Simulation summary

orthorhombic Dy2Tl [#59] was studied in r2SCAN, where its interband ε2 (3 eV) equals 10 and its interband ε2 (5 eV) equals 7.5.

tetragonal La2RhPt3As4 [#115] was studied in r2SCAN, where its permittivity at 633 nm (ε1) equals 3.4 and its permittivity at 633 nm (ε2) equals 18.